Calculated properties

tetragonal HfPd6Al [P4/mmm, No. 123], zinc-on-palladium substitution (next to 4 Hf and 8 Pd), 1 in every 24 substituted; r2SCAN; electronic density of states near the Fermi level (within about 0.4 eV) 0.188 states/eV per atom
orthorhombic Sc3CoAl5 [Amm2, No. 38], neutral cobalt interstitial, 36-atom supercell; LDA; electronic density of states near the Fermi level (within about 0.4 eV) 0.559 states/eV per atom
tetragonal LaCu2Zn2 [I4/mmm, No. 139], cobalt-on-copper substitution, 1 in every 10 substituted; HSE06; electronic density of states near the Fermi level (within about 0.4 eV) 0.505 states/eV per atom
Ni3Sn [Pmmn]; PBEsol; electronic density of states near the Fermi level (within about 0.4 eV) 0.872 states/eV per atom
La2Zn4SnGe3 [C222], In substituting for Ge (4-fold site), 1 in 9; HSE06; electronic density of states near the Fermi level (within about 0.4 eV) 0.293 states/eV per atom
monoclinic PtSeTe [P21/m, No. 11], neutral platinum-site vacancy, 24-atom supercell; MVS; electronic density of states near the Fermi level (within about 0.4 eV) 0.271 states/eV per atom
rhombohedral Ti6VMoC4 [R3m, No. 160], neutral carbon-site vacancy (next to 6 Ti), 24-atom supercell; r2SCAN+SOC; electronic density of states near the Fermi level (within about 0.4 eV) 0.809 states/eV per atom
tetragonal ordered Y4Ge2.5Sn0.5 [I-4, No. 82]; vdW-DF2; electronic density of states near the Fermi level (within about 0.4 eV) 0.484 states/eV per atom
trigonal Ba3ScFe2O9 [P-3m1, No. 164], neutral barium-site vacancy (site 2 of 2), 30-atom supercell; HSE06; electronic density of states near the Fermi level (within about 0.4 eV) 0.090 states/eV per atom; spin polarization near E_F -26.29 %; net spin magnetisation per cell 12 μB; largest local magnetic moment (spin contribution) 2.925 μB
ZrTi5C6 [P-3m1], neutral C vacancy (site 2 of 3), 48-atom cell; r2SCAN+rVV10; electronic density of states near the Fermi level (within about 0.4 eV) 0.181 states/eV per atom
La2Rh3Zn [R-3m]; r2SCAN+SOC; electronic density of states near the Fermi level (within about 0.4 eV) 0.446 states/eV per atom
YbCuAl2 [C2/m]; r2SCAN (remark: doubtful: two programs disagree under PBEsol); electronic density of states near the Fermi level (within about 0.4 eV) 2.544 states/eV per atom
monoclinic TiNi2ZnAl4 [C2/m, No. 12]; PBEsol; electronic density of states near the Fermi level (within about 0.4 eV) 0.423 states/eV per atom
rock-salt ZrN, carbon-on-nitrogen substitution, 1 in every 16 substituted; r2SCAN; electronic density of states near the Fermi level (within about 0.4 eV) 0.310 states/eV per atom
tetragonal CoPtCu2 [P4mm, No. 99], iridium-on-platinum substitution, 1 in every 8 substituted; r2SCAN; electronic density of states near the Fermi level (within about 0.4 eV) 0.601 states/eV per atom; spin polarization near E_F -41.82 %; net spin magnetisation per cell 17.35 μB; largest local magnetic moment (spin contribution) 2.045 μB
tetragonal CaPd2SiP [I4mm, No. 107]; TM; electronic density of states near the Fermi level (within about 0.4 eV) 0.436 states/eV per atom
rhombohedral NiTeO2 [R-3m, No. 166], neutral oxygen-site vacancy, 32-atom supercell; PBEsol; electronic density of states near the Fermi level (within about 0.4 eV) 0.473 states/eV per atom; spin polarization near E_F 9.90 %; net spin magnetisation per cell 3.882 μB; largest local magnetic moment (spin contribution) 1.435 μB
Ti3Ir4In [P4/mmm], Ge substituting for In, 1 in 4; r2SCAN; electronic density of states near the Fermi level (within about 0.4 eV) 0.565 states/eV per atom
trigonal Mg3Y3RhCuZn [P3, No. 143], neutral yttrium-site vacancy, 27-atom supercell; PBEsol; electronic density of states near the Fermi level (within about 0.4 eV) 0.739 states/eV per atom
cubic Pd3In [Pm-3m, No. 221]; r2SCAN+D3(BJ)-ATM+SOC; electronic density of states near the Fermi level (within about 0.4 eV) 0.707 states/eV per atom
MoPt5 [P-62m], neutral Pt vacancy (next to 2 Mo and 10 Pt), 36-atom cell; r2SCAN+SOC; electronic density of states near the Fermi level (within about 0.4 eV) 0.924 states/eV per atom
orthorhombic La2Ru5Si4 [Fmmm, No. 69], neutral hydrogen in an interstitial position, 33-atom supercell; PBEsol (remark: doubtful: the average over energy may be far from the value at the Fermi level itself, and can even change the other way); electronic density of states near the Fermi level (within about 0.4 eV) 0.353 states/eV per atom
monoclinic La3Ag3Zn8 [C2/m, No. 12], neutral lanthanum-site vacancy (site 2 of 2), 28-atom supercell; PBEsol; electronic density of states near the Fermi level (within about 0.4 eV) 0.569 states/eV per atom
cubic ZrCo4Au [F-43m, No. 216], neutral zirconium-site vacancy, 24-atom supercell; PBEsol; electronic density of states near the Fermi level (within about 0.4 eV) 1.281 states/eV per atom; spin polarization near E_F -70.94 %; net spin magnetisation per cell 22.56 μB; largest local magnetic moment (spin contribution) 1.565 μB
rhombohedral Hf2Mo3Cr [R-3m, No. 166], iron-on-chromium substitution, 1 in every 4 substituted; LDA; electronic density of states near the Fermi level (within about 0.4 eV) 0.736 states/eV per atom; net spin magnetisation per cell 0.005 μB; largest local magnetic moment (spin contribution) 0.006 μB
rhombohedral Y2Rh3Ge [R-3m, No. 166]; r2SCAN; electronic density of states near the Fermi level (within about 0.4 eV) 0.505 states/eV per atom
1T-PdTe2, nitrogen-on-tellurium substitution, 1 in every 18 substituted; PBEsol; electronic density of states near the Fermi level (within about 0.4 eV) 0.478 states/eV per atom
tetragonal VIr2Co [P4/mmm, No. 123], niobium-on-vanadium substitution, 1 in every 8 substituted; AM05; electronic density of states near the Fermi level (within about 0.4 eV) 0.731 states/eV per atom
trigonal ordered PtSe1.6Te0.4 [P3m1, No. 156], neutral platinum-on-tellurium antisite (site 1 of 2), 45-atom supercell; vdW-DF3-opt1; electronic density of states near the Fermi level (within about 0.4 eV) 0.285 states/eV per atom
ScPd5S [P4/mmm], neutral Sc vacancy, 28-atom cell; OFR2; electronic density of states near the Fermi level (within about 0.4 eV) 0.446 states/eV per atom
EuGa4 [I4/mmm]; r2SCAN (remark: doubtful); electronic density of states near the Fermi level (within about 0.4 eV) 0.558 states/eV per atom
trigonal Pt7Ag2 [P-31m, No. 162]; PBEsol; electronic density of states near the Fermi level (within about 0.4 eV) 1.112 states/eV per atom